Calculated properties

r2SCAN run on glassy InGaZnO₄, Ga atom (bonded to 4 O; 3.32 Å from the defect) at interstitial H (charge -1; as a hydroxyl; nearest metals Ga at 2.4 Å, Ga at 2.4 Å, Zn at 2.6 Å, Zn at 3.1 Å and Zn at 3.1 Å) (remark: not checked against measurements; a learned potential made the glass; metals trap two of the electrons, and in HSE06 such forms are almost never as stable as charge +1; includes a lasting rearrangement of the glass; without the cell's charged background, about 0.2 eV higher per unit of positive charge; with the core hole its sign may differ) finished: initial-state Ga 1s binding-energy shift (relative to its element's mean in the defect-free film) = 0.28 eV, initial-state Ga 1s binding-energy shift (relative to the same atom without the defect) = 0.14 eV